Q: What does HSE06 hybrid DFT give for a near-interface Si vacancy in HfO₂/Si(001) (3.0 Å into the Si from interface 2, the lower (001) face of Si against HfO2, at a site bonded to 4 Si) (remark: one site in one model; one charge is only metastable; this method missed its lab check)?
A: The vertical (Franck–Condon) transition level from charge state -2 to -1, above EV of Si is 0.87 eV, the lattice relaxation energy following the vertical -2 → -1 transition is 0.39 eV and the mass-weighted structural difference between the equilibrium geometries in charge states -1 and -2 is 3.5 amu^½ Å.

Task: estimate the r2SCAN ΔSCF result for an O atom (neighbours Ga at 1.87 Å (which has 4 O), Ga at 1.88 Å (4 O), Zn at 2.06 Å (4 O), In at 2.35 Å (6 O); 3.94 Å from the defect) at an O vacancy holding one H (charge +1; as H on metal; the missing O was bonded to 1 In and 2 Ga; nearest metals Ga at 1.7 Å, Ga at 2.2 Å, In at 2.3 Å, In at 3.0 Å and Zn at 3.4 Å) in amorphous multicomponent oxide with In, Ga and Zn cations in a mole ratio of 2:1:1 (remark: not checked against measurements; a learned potential made the glass; without the cell's charged background, about 0.2 eV higher per unit of positive charge).
Answer: O 1s core-level shift (CLS) from the mean O binding energy in the pristine film 0.56 eV

Task: estimate the B2GP-PLYP-D3(BJ)//ωB97X-D3(BJ) result for the gas-phase dissociative ionization e⁻ + CuF(hfac) → CuF⁺ + hfac + 2 e⁻ (hfac: hexafluoroacetylacetonato) (remark: not checked against measurements).
Answer: thermochemical threshold Eth(0 K) 13.87 eV

Task: estimate the rev-vdW-DF2 with HSE06 band edges result for Mn on the Bi site in BiSbTe₃ (P2/m) (an ordered alloy, with the pure elements as reservoirs) (remark: an unsure finite-size correction; not checked against measurements).
Answer: defect formation energy E^f for a mid-gap Fermi level 0.27 eV and favoured charge state with the Fermi energy at the middle of the band gap -1 e

Q: What does HSE06 hybrid DFT give for Mg on Si's site next to a vacancy of O in alpha-quartz SiO2 (P3221) (net spin 0 μB at charge +2 and 1 μB at charge +1, in a metastable form at charge +1) (remark: it has rearranged away from the named sites; a lower electronic state was found; an unsure charge correction; such energies were too low in their lab check)?
A: The vertical emission energy for radiative capture of an electron by the defect in charge state +2 is 1.34 eV and the vertical excitation energy from the VBM to the defect level, initial charge state +2 is 6.48 eV.

Q: What does r2SCAN meta-GGA give for Ti substituting for Al at the Σ7 (321)[1̄11] symmetric tilt grain boundary in CsCl-type RuAl (substituting for Al 2.3 Å from the boundary plane, one solute atom per 1.00 nm²) (remark: not checked against measurements)?
A: The ΔE_seg from a substitutional site in bulk RuAl (negative = attractive) is 0.15 eV.

Q: What does PBE0-D4//rev-vdW-DF2 give for solid Cr(C10H9)2 (C10H9 has SMILES Cc1ccc2cccc[c-]12) (molecular crystal, space group P21/c, 4 formula units per primitive cell) (remark: the same calculation in rev-vdW-DF2 missed its lab check on differences between like compounds)?
A: The E_sub (no ZPE or thermal corrections) is 115.2 kJ/mol, the heat of sublimation at 298 K (approximated as static energy − 2RT) is 110.2 kJ/mol and the D4 dispersion contribution to the static sublimation energy is 124.1 kJ/mol.

Q: What does r2SCAN+rVV10 give for one triplet O2 molecule in glassy ZrO₂ (at one cell's bottleneck, in a ring of 4 Zr and 4 O atoms, centred 1.43 Å from the nearest atom of the undisturbed glass, closest contact O to O 2.07 Å) (remark: a learned potential made the glass; the search can miss sites where the gas takes an electron or reacts; for the intact gas, which may also react with the glass; the gas is partly an ion, which semilocal DFT favours; some of the gas's spin passes to the glass; a lower path may be missing)?
A: The jump length across the barrier is 7.5 Å, the maximum net displacement of a glass atom in the jump over the barrier is 0.4 Å, the ETS − E(shallower site) for that single hop at coarser settings is 2.66 eV and the hopping barrier for that one jump from its deeper minimum, using coarser settings is 2.88 eV.